crystal & symmetry & system & functional & remark & result & observed \\
\hline
FePtAl & Cmcm & - & r²SCAN + SOC & - & MCA constant 3.99 MJ/m³; E_MCA 1.0 meV per magnetic atom; μ₀H_a 12 T; magnetic hardness parameter κ 2.75; upper limit of the energy product 132 kJ/m³ & - \\
Ga₂MoO₆ & No. 136 & - & HSE06 + SOC & - & intrinsic Seebeck coefficient at 900 K with DOS scattering -914 uV/K & - \\
P3121 GaAsO4(0001) on P-3m1 Pr2O3(0001) & - & - & r²SCAN+rVV10 & - & interfacial dipole shift 0.97 eV & - \\
Fe₂NbIn & No. 123 & - & r2SCAN meta-GGA & - & Weiss constant θ 219 K & - \\
CuPdS4 & P-1 & - & r²SCAN+rVV10 & - & number of 3d electrons per copper atom in filled states 9.6; occupied Cu 3d band centre relative to E_F -2.95 eV; number of 4d electrons per palladium atom in filled states 8.9; occupied Pd 4d band centre relative to E_F -3.40 eV; number of 3p electrons per sulfur atom in filled states 4.3; occupied S 3p band centre relative to E_F -4.63 eV & - \\
Cr₂MnSi & No. 71 & - & r²SCAN + SOC & - & orbital moment of Cr for c-axis magnetisation -0.003 μB; orbital moment of Mn for c-axis magnetisation 0.027 μB; orbital moment of Cr for a-axis magnetisation -0.002 μB & - \\
NaMnPdO4 & Imma & - & r²SCAN + SOC & - & orbital moment μ_L of Mn for b-axis magnetisation -0.002 μB & - \\
CuGaₓB₁₋ₓS₂ (x = 0.125) & No. 122 & random-alloy phase & HSE06 hybrid DFT & - & computed E_g bowing factor 0.07 eV & - \\
hcp Ho & - & - & PBE0 & - & a 3.596 angstrom; cell length c 5.792 angstrom & a = 3.578 Å (hcp) \\
Mn₃CuAl₄ & No. 123 & - & r²SCAN + SOC & - & MCA constant -0.016 MJ/m³; E_MCA -0.0035 meV per magnetic atom & - \\
Na2MgPaSe4 & P2/m & - & r²SCAN+rVV10 & - & V_zz at the Mg nucleus 0.35 ×10²¹ V/m²; asymmetry parameter of the electric field gradient at Mg 0.73; magnitude of the Mg quadrupole coupling constant 1.69 MHz; frequency of the uppermost Mg NQR line 0.466 MHz & - \\
CaYNi & No. 12 & - & r2SCAN meta-GGA & - & V_zz at the Ni nucleus 1.92 ×10²¹ V/m²; asymmetry parameter of the electric field gradient at Ni 0.05; magnitude of the Ni quadrupole coupling constant 7.54 MHz; frequency of the uppermost Ni NQR line 3.77 MHz & - \\
tetragonal TiAl (101)/orthorhombic Si₂N₂O (100) interface & - & - & r²SCAN+rVV10 & this method failed a lab check: work of separation & work of separation 3.08 J/m^2 & - \\
Mn₂CoB₂ & No. 65 & - & r2SCAN meta-GGA & - & width of the energy range where the principal components of Re ε differ in sign 0.00 eV & - \\
Sc₄Rh & No. 87 & - & r2SCAN meta-GGA & The state that began with all its spins parallel has lost its moments, and lies 15 meV per spin above this order in r2SCAN, which is far more than parallel spins do in the model. So its spins don't follow the model, and none of these values can be relied on & largest spin-wave velocity 25 km/s & - \\
Cr₂N & No. 13 & - & r²SCAN + SOC & - & MCA constant 0.15 MJ/m³; E_MCA 0.015 meV per magnetic atom & - \\
ε-InSe & P-6m2 & holes & HSE06 + SOC & - & thermoelectric power at 900 K and a carrier density of 1e+21 cm⁻³ 54 uV/K & - \\
Ca₂Al₂O₅ & No. 69 & point defect Al(Ca) & r²SCAN with HSE06 band edges & further charges may be stable & (1-/2-) defect level below the bottom of the conduction band 0.01 eV & - \\
ScIr₂Ga₄ & No. 166 & Mössbauer hyperfine parameters of 193Ir & r2SCAN meta-GGA & - & quadrupole splitting ΔE_Q of Ir 1.60 mm/s; V_zz at the Ir nucleus 10.3 ×10²¹ V/m²; asymmetry parameter of the electric field gradient at Ir 0.00 & - \\
Sc₅Ni₄Ir & No. 123 & - & r2SCAN meta-GGA & - & V_zz at the Ir nucleus 5.19 ×10²¹ V/m²; asymmetry parameter of the electric field gradient at Ir 0.00; magnitude of the Ir quadrupole coupling constant 102 MHz; frequency of the uppermost Ir NQR line 51.2 MHz & - \\
KLiN₂H₄S₂O₆ & No. 4 & - & r2SCAN meta-GGA & - & square root of the a-axis mean-square displacement of N at 298 K 0.142 angstrom; RMS atomic displacement (N, b axis, 298 K) 0.152 angstrom; square root of the c-axis mean-square displacement (MSD) of N at 298 K 0.145 angstrom; square root of the a-axis mean-square displacement of H at 298 K 0.193 angstrom; RMS atomic displacement (H, b axis, 298 K) 0.209 angstrom; square root of the c-axis mean-square displacement (MSD) of H at 298 K 0.200 angstrom & - \\
amorphous La2Si2O7 & - & interstitial Pt, mean over sites & HSE06 hybrid DFT & this method missed its lab check; a learned potential made the glass; only 2 of 6 sites gave a value & +4 → +3 charge transition level above the valence band top, atoms fixed in the relaxed structure of charge state +4 3.80 eV; energy separation from the vertical +4 → +3 level up to the conduction band edge 2.03 eV & - \\
ordered Sc₀.₁₂₅Al₀.₈₇₅N & No. 8 & - & r2SCAN meta-GGA & signs depend on the cell's orientation & r62 Pockels coefficient 0.06 pm/V; r21 Pockels coefficient -0.06 pm/V; r31 Pockels coefficient -0.03 pm/V & - \\
Ca2La3N4 & C2/m & - & r2SCAN meta-GGA & - & average volume per atom 19.9 Å³ per atom & - \\
Sc₆MnAl₂ & No. 189 & - & r2SCAN meta-GGA & - & mean spins by Hirshfeld partitioning (Mn) 3.58 μB & - \\
BaMnO₂I & No. 63 & - & r²SCAN + SOC & - & orbital moment of Mn for c-axis magnetisation 0.000 μB; orbital moment of I for c-axis magnetisation 0.005 μB & - \\
LaCo₂Ga & No. 166 & - & r²SCAN + SOC & - & orbital moment of Ga for c-axis magnetisation -0.003 μB; orbital moment of Ga for a-axis magnetisation 0.004 μB & - \\
CaAlTeO6 & P-31c & - & HSE06 hybrid DFT & - & computed band-gap energy 0.17 eV & - \\
Ni₅Pt₂Sb & No. 69 & - & r2SCAN meta-GGA & - & Curie point T_c 205 K; magnetic ordering temperature in the mean-field approximation 266 K; Weiss constant θ 260 K; D_sw 435 meV Å²; exchange stiffness constant 4.8 pJ/m & - \\
NiCu₂Au & No. 119 & Mössbauer hyperfine parameters of 197Au & r2SCAN meta-GGA & - & quadrupole splitting ΔE_Q of Au -0.43 mm/s; V_zz at the Au nucleus -4.08 ×10²¹ V/m²; asymmetry parameter of the electric field gradient at Au 0.00 & - \\
La₃AlO₆ & No. 36 & point defect Fe(Al), in the growth environment that most promotes this defect & r²SCAN with HSE06 band edges & further charges may be stable; Its formation energy is below zero at every Fermi level, so either the crystal takes up this defect in bulk, or a competing phase that would limit it isn't listed & E_form (E_F at midgap) -0.19 eV & - \\
NbCrSi & No. 189 & - & r²SCAN + SOC & - & orbital moment of Nb for c-axis magnetisation -0.001 μB; orbital moment of Cr for c-axis magnetisation -0.010 μB; orbital moment of Cr for a-axis magnetisation -0.003 μB & - \\